According to vdW-DF2, Nb5W4Mo (space group P4/mmm) has a mean density of states in a window of roughly ±0.2 eV centred on EF of 0.647 states/eV per atom.
According to HSEsol+SOC, Mo3Re2S10 (space group Cm) (remark: doubtful: the average over energy may be far from the value at the Fermi level itself, and can even change the other way) has a mean density of states in a window of roughly ±0.4 eV centred on EF of 0.140 states/eV per atom.
At the optB88-vdW level, Ta-site Ru (site 2 of 2) in 4Hb-TaSe2 (space group P63/mmc) (1-in-12 replacement) (remark: doubtful: it includes the strain energy of another functional's geometry) shows a substitutional energy of 0.9 eV.
At the GGA-PBEsol level, ordered Ba3Hf1.5Zr0.5O7 (space group Amm2) shows a formation enthalpy of -3.4 eV/atom.
At the GGA-PBEsol level, the (10-10) surface of FeCo5 (space group P-62m) (7.4 Å film) shows an avg. NN distance rNN of 2.358 angstrom, a distance between the top and bottom atomic planes of the slab of 5.989 angstrom and a shortest interatomic distance d_min of 2.343 angstrom.
At the r²SCAN level, the (11-20) surface of B5SbAs4 (space group R3m) (5.2 Å film) shows an E_vac − EF of 5.4 eV.
At the r²SCAN+SOC level, the (11-20) surface of TaWCN (space group P-6m2) (7.3 Å film) shows an E_vac − EF of 4.6 eV.
Experimentally, undoped Li2EuGeS4 (tetragonal, I-42m) has a band gap of 2.54 eV. According to HSE, Li-site Pb in Li2EuGeS4 (space group I-42m) (1-in-8 replacement) has a computed largest energy gap near the Fermi level of 0.675 eV, a computed HOMO-LUMO gap of 0.675 eV, a total spin magnetic moment of the cell of 27 μB and a largest local magnetic moment (spin contribution) of 6.710 μB.
At the GGA-PBEsol level, a neutral Ni vacancy in EuNiGe3 (space group I4mm) (25-atom cell) shows a mean density of states in a window of roughly ±0.4 eV centred on EF of 1.162 states/eV per atom, a spin polarization ratio near the Fermi energy of 72.39 %, a total spin magnetic moment of the cell of 33.72 μB and a largest local magnetic moment (spin contribution) of 6.713 μB.
According to r²SCAN+rVV10, a 2D sheet of ordered SnS0.5Se0.5 (space group Pmc21) (2-layer) (remark: doubtful) has a conduction band minimum below the vacuum level of 3.5 eV.
According to HSE, a MgTl2Cl4(110) slab (space group C2/m) (10.8 Å thick layer) has an avg. NN distance rNN of 2.602 angstrom, a distance between the top and bottom atomic planes of the slab of 9.997 angstrom and a shortest interatomic distance d_min of 2.410 angstrom.
According to PET-OMat-S+D3(BJ) (machine-learned potential), Cu3TaSSe3 (space group R3m) has a volume of 21 Å³ per atom.